First-principles data

crystal  space group  theory  result
Ba15Sr4Ca  P4/mmm  DFT (r2SCAN)  mean Ba Bader volume 58.2 Å3; mean Sr Bader volume 70.9 Å3; mean Ca Bader volume 78.5 Å3
Au4 Cu1 Sc1 Zn2  R3̄m  DFT (r2SCAN)  mean Sc Bader volume 10.2 Å3; mean Cu Bader volume 11.3 Å3; mean Au Bader volume 21.0 Å3; mean Zn Bader volume 12.2 Å3
Cd1 Se5 Zn4  P3m1  DFT (r2SCAN)  mean Cd Bader volume 21.1 Å3; mean Zn Bader volume 14.9 Å3; mean Se Bader volume 31.7 Å3
Mn1 Na3 Rh2 S6  C2/m  DFT (r2SCAN)  mean Na Bader volume 9.0 Å3; mean Mn Bader volume 10.3 Å3; mean Rh Bader volume 14.2 Å3; mean S Bader volume 24.8 Å3